Calculated properties

Calculations on a surface Ir atom (bonded to 9 Ir, and to C of the adsorbate; 1.1 Å below the adsorbate-free surface's top heavy atom) beside reacted CH2 (split into CH (on Ir and O) and H (on Ir)) on (2×2)-O_fcc/Ir(111) at θ_O = 0.25 (coverage 0.98 per nm²) with r2SCAN on r2SCAN+rVV10 geometries (remark: other products may be lower) yield a ground-state Bader charge of Ir of 0.07 e and a QTAIM charge of Ir in the presence of the core hole, including the hole's charge of -0.10 e.